Formula  Symmetry  Case  Method  Remark  Result
TiB2  P6/mmm  dissolved Cu, rich limits set by the pure elements or spontaneous vacancies, ignoring other compounds  r²SCAN  this method missed its lab check; may not be converged with the cell's size; this route is in doubt  equilibrium activation energy of diffusion by Ti vacancies, from its most stable site (Ti-rich) 13.34 eV; equilibrium activation energy of diffusion by Ti vacancies, from its most stable site (B-rich) 6.68 eV
a single Ir adatom at an A step (with a square microfacet), with Ni in every second site of its edge, of Ir(111)  -  -  r2SCAN+rVV10  the adatom is metastable, as it's lower once it enters or rearranges the surface; the slab's magnetism may be an artefact; the added element's arrangement is assumed  energy at the step's foot relative to the terrace -1.384 eV
H diffusing outward at the Rh(111) surface  -  the most weakly bound atom of an adsorbed layer of 10.6 H atoms/nm² (6 per cell), with the others left on the surface, from its most stable site 2.15 to 4.3 Å deep to that up to 2.15 Å deep, no tunneling  r2SCAN+rVV10 + harmonic transition-state theory on rescaled rev-vdW-DF2 geometries and vibrations  not checked against measurements; the slab may have a lower magnetic state  log10 of the rate constant in s⁻¹ (200 °C) 7.3; log10 of the rate constant in s⁻¹ (300 °C) 8.3; log10 of the rate constant in s⁻¹ (400 °C) 8.9
monoclinic (P21/c) ZrO2 where Al and Gd occupy 6.25% and 6.25% of the cation sites and compensating vacancies occupy 3.12% of the O sites  -  relaxed lattice parameters and positions (zero stress), one Zr28Al2Gd2O62 SQS, no configurational averaging  r2SCAN+rVV10  -  mean Bader charge of Al 2.59 e; mean Bader charge of Zr 2.67 e; mean Bader charge of Gd 2.20 e; mean Bader charge of O -1.36 e
wurtzite-type Al0.67Sc0.33N substituted with zinc on 18.8% of the cation sites and compensating nitrogen vacancies on 6.25% of the nitrogen sites  -  relaxed lattice parameters and positions (zero stress), one Al23Sc16Zn9N45 SQS, no configurational averaging  r2SCAN+rVV10  -  effective coordination number of Al 3.9; mean bond length of Al 1.897 Å; effective coordination number of Sc 4.0; mean bond length of Sc 2.096 Å; effective coordination number of Zn 3.1; mean bond length of Zn 1.972 Å
unsupported (110) nanosheet comprising 12 cationic layers of m-ZrO2 (P21/c)  -  clean slab  one-shot HSE06 on r2SCAN+rVV10 orbitals and geometries  not checked against measurements; the k-mesh can miss a band edge  ionisation energy (mean of both faces) 6.79 eV; electron affinity (mean of both faces) 1.46 eV; theoretical band gap (counting any surface states) 5.3 eV
gas-phase dissociative electron attachment e⁻ + GeCl3(OiPr) → GeCl3⁻ + OiPr  -  -  B2GP-PLYP-D3(BJ)//ωB97X-D3(BJ)  not checked against measurements  thermochemical threshold energy at 0 K 0.02 eV
α-aluminium oxide  -  In atom occupying an Al lattice site (InAl), charge -1, spin 1/2, about C3 symmetry, nucleus: O with 4 Al at 1.80 to 2.03 Å, 4.23 Å from the atom with the most spin, mean of 3 alike  HSE  this charge is never the stable one  principal ¹⁷O hyperfine value (smallest in size) -9.64 MHz; principal ¹⁷O hyperfine value (middle in size) -9.69 MHz; principal ¹⁷O hyperfine value (largest in size) -11.6 MHz; core-polarization part of the isotropic ¹⁷O hyperfine coupling 0.25 MHz
β-gallia  -  C interstitial (C_i), net magnetization 1 μB (q = -1), 0 μB (q = -2)  HISS  the host also self-traps holes; such barriers missed their lab check, and real ones can be far lower  Marcus capture barrier (hole capture at charge -2) 1.69 eV
amorphous HfO2 with 6.7 OH per nm²  -  reaction O-[C4H12NSi]* + Hf(NMe2)4 → O-Hf(NMe2)3* + [C4H12NSi]NMe2 (Hf(NMe2)4 = tetrakis(dimethylamido)hafnium) at a full inhibitor layer of bis(dimethylamino)dimethylsilane (bound by SiMe2(NMe2)2 + H* → SiC4H12N* + C2H7N; 1.7 per nm²), less one molecule per cell,, 1.19 nm² cell  HSE06-D3(BJ)//r2SCAN+rVV10  not checked against measurements; from a constrained structure, not a true saddle; one patch of a glass that a learned potential made  transition-state energy (relative to the separated reactants) -0.32 eV; activation barrier (from the adsorbed state) 1.40 eV
CH3CH(CH3)OH adsorbed on the Mo(110) surface at an ethylbenzene precoverage of 1.7 nm⁻²  -  1.75 nm² cell, PhEt: ethylbenzene  RPBE//rev-vdW-DF2  the same calculation in rev-vdW-DF2 missed its lab check on clean surfaces; the search may have missed a lower arrangement of the layer; the clean surface's cell may differ in width  change in adsorption energy from the clean surface (positive if weaker) 0.38 eV
wurtzite AlN  P63mc  B on Al's site next to Be on Al's site, charge -1, C1 symmetry  RPBE at r2SCAN's lattice  -  mean distance from B to 2 N neighbours (for the defect's B) 1.645 Å; mean distance from Be to 2 N neighbours (for the defect's Be) 1.792 Å
silicon  -  Zr interstitial (Zr_i), charge 0, spin 1, about C3v symmetry, nucleus: Zr with 10 Si at 2.48 to 2.83 Å, part of the defect and with the most spin  HSE  hardly checked against measurements for such a metal; the ground state is unsure; not fully relaxed; much of the isotropic part may be the PAW potential's error; the isotropic part is numerically unsure by about 3 MHz; the orbital term is left out, and may be large; the isotropic part lacks core polarization  isotropic ⁹¹Zr hyperfine coupling a 23.4 MHz
Al(N(CH3)2)(acac) adsorbed on Al/Rh-terminated RhAl(110)  -  acac: acetylacetonate  RPBE//rev-vdW-DF2  the same calculation in rev-vdW-DF2 missed its lab check  formation energy (against Al(s), CH4(g), H2O(g), NH3(g) and H2(g)) 5.73 eV
silylation channel of the gas-phase TaF5 + Si2H6 reaction leading to Ta(SiH3)F4 + SiH3F  -  -  PW6B95-D3(BJ)//ωB97X-D3(BJ)  not checked against measurements  reaction enthalpy at 298 K 45.1 kJ/mol
a free-standing (001) film of 6 cation layers cut from anatase (I41/amd) TiO2  -  2×2 cell, with 2 × (O added as a peroxide) on each face per 57 Å² cell  r2SCAN+rVV10  not checked against measurements  spacing between cation layers 1 and 2 (counted from the surface, mean of both faces) 2.360 Å; spacing between cation layers 2 and 3 (counted from the surface, mean of both faces) 2.388 Å; spacing between cation layers 3 and 4 (counted from the surface, mean of both faces) 2.381 Å
TMA on the clean Co(0001) surface  -  coverage 1.19 per nm², reacted: split into AlCH3 (on Co) and 2 × CH3 (on Co), 2 Al-C bonds opened  rev-vdW-DF2  the same calculation in r2SCAN+rVV10 missed its lab check  reactive adsorption energy (against half a free Al2Me6 molecule) -1.68 eV
first transition state in the aqueous cleavage of the Si-O bond of Si(OSiH3)2(OH)-OSiH3 (a cluster model of SiO2) by acetic acid  -  3 further explicit waters, etchant at 1 mol/L, associative path; at this point: Si-O forms and 2 H transfers  B3LYP-D4/C-PCM  -  Si-O distance (bond to the leaving group) 1.637 Å; magnitude of the imaginary frequency 75 cm-1; Si-O distance (forming bond) 2.185 Å; angle between the forming bond and the bond to the leaving group 82 degrees
TiAl  P4/mmm  L10 structure, in tension along [001], other stresses relaxed  r²SCAN  -  volume change (at 15% tensile strain) 6.4 %; volume change (at 17.5% tensile strain) 8.1 %
amorphous InGaZnO4 with a low mass density of 4.75 g cm⁻³  -  In atom (with a share of the trapped electrons; neighbours O at 2.14, 2.30 and 2.44 Å; nearest metal Zn at 3.24 Å; 3.88 Å from the defect) at interstitial H (charge -1; as a hydroxyl; nearest metals Ga at 2.3 Å, Zn at 2.5 Å, Ga at 2.7 Å, Ga at 2.8 Å and Zn at 3.0 Å)  HSE06 ΔSCF on r2SCAN geometries  not checked against measurements; a learned potential made the glass; it may ionize in a larger cell; metals trap two of the electrons, and in HSE06 such forms are almost never as stable as charge +1; includes a lasting rearrangement of the glass; without the cell's charged background, about 0.2 eV higher per unit of positive charge  core-level In 3d binding-energy shift (relative to its element's mean in the defect-free film) -1.37 eV
methylated amorphous SiO2 (a model of SiOCH), with 2.8 Si-CH3 and 1.4 OH per nm²  -  reaction [C4H9O3P]H* + MoCl5 → [C4H9O3P]MoCl4* + HCl at a full inhibitor layer of butylphosphonic acid (bound by BuPO3H2 + OH* → PC4H10O3* + H2O; 0.7 per nm²), 1.45 nm² cell  r2SCAN+rVV10  not checked against measurements; one patch of a glass that a learned potential made; the slab may have a lower form  transition-state energy (relative to the separated reactants) -0.50 eV; activation barrier (from the adsorbed state) 0.93 eV
an isolated pair of neutral Ni and Rh atoms  -  lowest electronic state found, head-on collision, by centre-of-mass energy  scalar-relativistic LDA  not checked against measurements  distance of closest approach (at 1 eV) 1.589 Å; distance of closest approach (at 3 eV) 1.538 Å; distance of closest approach (at 10 eV) 1.418 Å; distance of closest approach (at 30 eV) 1.248 Å; distance of closest approach (at 100 eV) 1.024 Å; distance of closest approach (at 300 eV) 0.810 Å
Si3H8⁺ → SiH3⁺ + Si2H5 (gas phase)  -  -  ωB97M-V//ωB97X-D3(BJ)  not checked against measurements  dissociation energy at 0 K 2.08 eV
amorphous Si2N2O functionalized with NH2 at 1.7/nm², OH at 3.4/nm² and NH at 3.4/nm²  -  Si2H6 adsorbed, in-plane cell area 1.18 nm²  ωB97M-V//r2SCAN+rVV10  not checked against measurements; one patch of a glass that a learned potential made; the slab has a lower form  molecular adsorption energy (negative if bound) -0.55 eV
COOH* on Si-terminated IrSi(011) (setting with b < a < c)  -  -  rev-vdW-DF2  -  net Bader charge on the adsorbate -0.56 e; work function change on adsorption (one adsorbate per 1.57 nm²) 0.02 eV; highest harmonic wavenumber of the adsorbate 3526 cm-1
amorphous mixed oxide of indium, gallium and zinc in the atomic proportions 3:1:2  -  In atom (bonded to 5 O at 2.05 to 2.33 Å), non-defective cell, melt-quench realization 5  r2SCAN with semicore states  such values missed their lab check, which had only other elements; a learned potential made the glass  quadrupole coupling C_Q of ¹¹⁵In 305 MHz
HfF4(100) with a single extra HfF4 formula unit  -  reaction Hf* + 4 F* + 2 Hhfac(g) → HfF2(hfac)2(g) + 2 HF(g) at the added Hf atom (originally bonded to 6 F), 1.52 nm² slab cell  rev-vdW-DF2//r2SCAN+rVV10  r2SCAN+rVV10 missed its lab check on which materials etch  overall reaction energy per atom removed 1.09 eV
zincblende SiGe  F-43m, cubic  B–H complex (B_Ge–H_i), an ordered alloy, charge -1, spin 1/2, about C3v symmetry, nucleus: Si with 1 H at 1.75 Å and 3 Ge at 2.37 Å, with the most spin  DD-PBE0 on HSE06 geometries  this charge is never the stable one; probably depends on the cell's size; the isotropic part lacks core polarization  isotropic ²⁹Si hyperfine coupling a -130 MHz; axial ²⁹Si hyperfine coupling b (A∥ = a + 2b) -26.5 MHz
MoO2 on the Mo/Si-terminated (110) surface of tetragonal MoSi2  -  -  rev-vdW-DF2  -  zero-point energy change on adsorption 0.04 eV; net Bader charge on the adsorbate -1.07 e; work function change on adsorption (one adsorbate per 1.25 nm²) 0.28 eV; highest harmonic wavenumber of the adsorbate 670 cm-1
Sb-doped wurtzite AlN with Sb on 8.33% of cation sites  -  zero external stress, random alloy modelled by one Al44Sb4N48 SQS, no domain walls  HSE  not checked against measurements  elastic constant C11 354 GPa; elastic constant C12 138 GPa; elastic constant C13 100 GPa; elastic constant C33 348 GPa; elastic constant C44 94 GPa
rhombohedral PZT 50/50  R3m, rhombohedral  Al interstitial (Al_i), atoms exchanged with reservoirs of the pure elements  HSE  not converged with the cell's size; a lower state may be missing; not checked against measurements  formation energy with Fermi level at valence band top (charge +1) -1.76 eV
pseudomorphic W overlayer on Re(0001)  -  -  GGA-PBEsol  the same calculation in r2SCAN+rVV10 missed its lab check on wetting  energy per atom to add monolayer 1 from the unstrained bulk metal (negative if it wets) 0.41 eV; energy per atom to add monolayer 2 from the unstrained bulk metal 0.37 eV; energy per atom to add monolayer 3 from the unstrained bulk metal 0.43 eV; change in surface energy from the first monolayer, against the bulk metal 1.00 J/m²; binding energy per atom of the first monolayer against free atoms (positive if bound) 8.73 eV